Simulation summary

When the Ru (10-13) grain boundary (structure 2) with substitutional S at both the loose site and the tight site is calculated with DFT-r2SCAN, the grain boundary segregation energy per defect is -1.71 eV, the γ_GB is -1.35 J/m2, the excess volume ΔV/A is 1.29 Å and the GB resistance-area product (RA) is 0.7248 fΩ m². When a Σ7(123) cobalt grain boundary with co-segregated interstitial sulfur (site 1) and interstitial phosphorus (site 2) is calculated with PET-OMATPES (a learned potential), the grain boundary segregation energy per defect is -1.71 eV, the γ_GB is -0.963 J/m2 and the excess volume ΔV/A is 0.907 Å. We ran PET-MAD (a learned potential) on a (11-21) grain boundary in Ru with C in hole 2 and C in hole 3 and found that its grain boundary segregation energy per defect is -0.203 eV, its γ_GB is 0.371 J/m2 and its excess volume ΔV/A is 0.630 Å. When a 2-fold supercell of the copper Σ3(111) grain boundary containing an open-site vacancy is calculated with PET-MAD (a learned potential, grain ang: 20, relaxed ang: 15), the grain boundary segregation energy per defect is -0.151 eV, the γ_GB is 1.53 J/m2 and the excess volume ΔV/A is 0.629 Å. We ran DFT-r2SCAN on the W Σ5(310) grain boundary with C at interstitial site 1 and found that its grain boundary segregation energy per defect is -2.83 eV, its γ_GB is -0.462 J/m2, its excess volume ΔV/A is 0.422 Å and its GB resistance-area product (RA) is 2.224 fΩ m². When a Σ13(510) grain boundary in W, second form, with B in hole 1 and B in hole 2 and B in hole 3 is calculated with PET-MAD (a learned potential), the grain boundary segregation energy per defect is -2.98 eV, the γ_GB is -0.155 J/m2 and the excess volume ΔV/A is 0.481 Å. When the Σ3(112) grain boundary of molybdenum with solute O in interstice 1 is calculated with PET-MAD (a learned potential), the grain boundary segregation energy per defect is -2.18 eV, the γ_GB is -2.27 J/m2 and the excess volume ΔV/A is 0.493 Å. We ran PET-MAD (a learned potential) on the Σ3(111) grain boundary of iridium with solute S in interstice 2 and found that its grain boundary segregation energy per defect is -0.803 eV and its excess volume ΔV/A is 1.90 Å.